According to RPBE//rev-vdW-DF2, F-precovered Ir(211) (12.8 F per nm²) with adsorbed CH₂OH (1.09 nm² cell) (remark: the same calculation in rev-vdW-DF2 missed its lab check on clean surfaces) has an E_form (ref. CH₄(g), H₂O(g), H₂(g)) of 0.90 eV.
At the rev-vdW-DF2 level, CH₃N(CH₂)CH₂CH₂N(CH₃)CH₃ on the Al-terminated (100) surface of NiAl (remark: this method missed its lab check) shows an E_form (ref. CH₄(g), NH₃(g), H₂(g)) of 3.86 eV.
According to HSE06, interstitial hydrogen near the interface between Si₂N₂O and Si(001) (2.7 Å into the Si from interface 1, bonded to 1 N at charge +1, bonded to 1 Si at charge -1, Fermi level at the VBM of Si, against H2 molecules) (remark: one site in one model; its depth differs with its charge; not checked against measurements) has an E^f (q = +1) of 0.13 eV.
At the optB88-vdW//rev-vdW-DF2 level, NH₂NH on the Ru(101̄5) surface at a trimethylenemethane precoverage of 2.2 nm⁻² (1.35 nm² cell, tmm: trimethylenemethane) (remark: the same calculation in rev-vdW-DF2 missed its lab check on clean surfaces; the layer rearranges into a lower form than its reference; the search may have missed a lower arrangement of the layer) shows a formation energy relative to NH₃(g) and H₂(g) of 0.24 eV and a ΔE_ads relative to the clean surface (positive = weaker adsorption) of 0.26 eV.
At the optB88-vdW//rev-vdW-DF2 level, atomic Al adsorbed on Al-terminated γ-TiAl(110) precovered with 15.3 Al per nm² (1.37 nm² cell) (remark: the same calculation in rev-vdW-DF2 missed its lab check on clean surfaces) shows a ΔEf (reference: Al(s)) of -0.07 eV and a ΔE_ads relative to the clean surface (positive = weaker adsorption) of -0.27 eV.
According to RPBE//rev-vdW-DF2, CH2CH2I adsorbed on Rh(111) precovered with 1.3 hfac per nm² (1.57 nm² cell, hfac: hexafluoroacetylacetonate) (remark: the same calculation in rev-vdW-DF2 missed its lab check on clean surfaces; an adsorbed state may be short-lived) has an E_form (ref. CH₄(g), HI(g), H₂(g)) of 1.83 eV.
According to HSE06, O at an interstitial site in low-density amorphous InGaZnO₄, ρ = 5.53 g cm⁻³ (at a site where it rests at charge 0 as a peroxide ion, with O bonded to Ga at 1.87 Å, Zn at 1.95 Å, and O bonded to Zn at 1.96 Å, Zn at 2.19 Å, Fermi level at the conduction band minimum, against ½O2) (remark: a learned potential made the glass; not checked against measurements, and a related check on crystals missed; one site in one model) has a defect formation energy E^f[X^q] for q = -2 of -2.00 eV.
At the rev-vdW-DF2 level, Ru(CH3COCHCOCH3)2 on the Al/Ru-terminated (110) facet of RuAl (acac: acetylacetonate) (remark: this method missed its lab check) shows a formation energy ΔEf with respect to solid ruthenium and gaseous CH₄, H₂O and H₂ of 8.62 eV.